{"compound": "Zr3SSe5", "space_group": "Cm", "method": "PBE+D3(BJ)", "enthalpy of formation [eV/atom]": -1.40}
{"compound": "Hg5S3Se2", "space_group": "R3m", "method": "DFT-LDA", "remark": "doubtful: it includes the strain energy of another functional's geometry", "enthalpy of formation [eV/atom]": -0.23}